GaZn2CuTe4 in I-42m, tetragonal, biaxially strained by +0.8% in the (100) plane by GGA-PBEsol → lowest optical phonon at the zone centre (negative if imaginary) 54.96 cm⁻¹
WAl2O6 in P-31m, trigonal, at 2.5 gigapascals by GGA-PBEsol → lowest optical phonon at the zone centre (negative if imaginary) 261.4 cm⁻¹, mean lattice thermal conductivity at 300 K 25.37 W/(m K), lattice thermal conductivity across the c axis at 300 K 23.92 W/(m K), lattice thermal conductivity along the c axis at 300 K 28.26 W/(m K), mean lattice thermal conductivity at 300 K with a single isotope of each element 25.66 W/(m K)
BiCa2I in R-3m, rhombohedral by GGA-PBEsol → lowest optical phonon at the zone centre (negative if imaginary) 46.09 cm⁻¹
PbSnAu2Na2O4 in C2, monoclinic, lattice fixed to that of Ag2Au2SnPbO4 by GGA-PBEsol → lowest optical phonon at the zone centre (negative if imaginary) -59.61 cm⁻¹
Co2TaSb2 in P-3m1, trigonal by r²SCAN → lowest optical phonon at the zone centre (negative if imaginary) 99.68 cm⁻¹
ordered Hf1.5Zr0.5N in Amm2, orthorhombic by GGA-PBEsol → lowest optical phonon at the zone centre (negative if imaginary) 28.62 cm⁻¹
ZnAl2GeN4 in I-4, tetragonal by HSE → lowest optical phonon at the zone centre (negative if imaginary) 205.4 cm⁻¹
Cd3Mg2SSe4 in R3m, rhombohedral by r²SCAN → lowest optical phonon at the zone centre (negative if imaginary) 26.18 cm⁻¹, mean electronic relative permittivity 5.336, long-wavelength refractive index (mean over directions) 2.310